Simulation summary

According to HSE06-D3(BJ)//r²SCAN+rVV10, the etch step (*O)3Si(OH) + HF(g) + NH3(g) → (*O)2SiF(OH) + *OH + NH3(g) (HF breaking the Si-O back bond, with NH3 as the proton's relay) on SiO2 (amorphous) with 2.1 × 10¹⁴ OSiMe3/cm² and 2.1 × 10¹⁴ OH/cm² (at the Si that starts bonded to O at 1.60, O at 1.61, O at 1.62 and O at 1.65 Å, whose 1.61 Å bond breaks, 1.45 nm² cell) (remark: not checked against measurements; a proton is already shared or passed in the adsorbed state; one patch of a glass that a learned potential made; one site of one small amorphous model) has an energy of co-adsorption of both molecules prior to reaction (exothermic negative) of -1.40 eV.
According to RPBE//r²SCAN+rVV10, the reaction N-Zr(NEtMe)3* + NH3 + NH3 → N-Zr(NH2)(NEtMe)2* + HNEtMe + NH3 (co-reactant's ligand exchange; following N-H* + Zr(NEtMe)4 → N-Zr(NEtMe)3* + HNEtMe; the grafted Zr is bonded to one NH and one NH2 of the surface) on β-Si3N4(0001) with 6.0 NH2 and 6.0 NH per nm² (1.50 nm² cell) (remark: not checked against measurements; includes a rearrangement of the surface) has a co-adsorption energy, both molecules, before reaction (negative = bound) of -0.20 eV.
At the HSE06-D3(BJ)//r²SCAN+rVV10 level, the etch step (*Ge)SiH3 + HF(g) + H2O(g) → *GeH + H2O(g) + SiH3F(g) (HF breaking the last Si-Ge back bond, with H2O as the proton's relay) on Ge(111), with one H on each top Ge atom (1.25 nm² cell) (remark: not checked against measurements) shows an energy of co-adsorption of both molecules prior to reaction (exothermic negative) of -0.65 eV, a ΔE (separated reactants → separated products) of -0.59 eV, an energy change on forming the adsorbed products from the separated reactants of -1.08 eV and an energy change on desorption of both gaseous product molecules of 0.49 eV.
At the HSE06-D3(BJ)//r²SCAN+rVV10 level, the etch step (*Si)Ge(OH)3 + H2O(g) + H2O(g) → *SiH + Ge(OH)4(g) + H2O(g) (H2O breaking the last Ge-Si back bond, with a second H2O as the proton's relay; once the site has reacted with 2 H2O) on (2×1) Si0.5Ge0.5(100) with one hydrogen atom chemisorbed on each atom of the surface dimers (at the Ge that starts bonded to O at 1.78, O at 1.79, O at 1.80 and Si at 2.39 Å, whose 2.39 Å bond breaks, 1.22 nm² cell) (remark: not checked against measurements; one random arrangement of the alloy) shows an energy of co-adsorption of both molecules prior to reaction (exothermic negative) of -1.04 eV.